DFT results

Formula & Symmetry & System & Theory & Result \\
\hline
LuNO₂Ti & I2₁2₁2₁ & - & rVV10 & volume 12 Å³ per atom \\
CuNiSn₄ & P4/mmm & - & HISS & computed band gap 0.0 eV \\
CMgN₂ & R3̄m & [112̄0]–[11̄00] shear strain: +2.25% & r2SCAN meta-GGA & static dielectric constant 8 \\
AlCu₂Pt & P2/m & - & LDA (VWN) & density of states within about 0.2 eV of the Fermi level 0.341 states/eV per atom; mean Fermi velocity 6.509 10⁵ m/s \\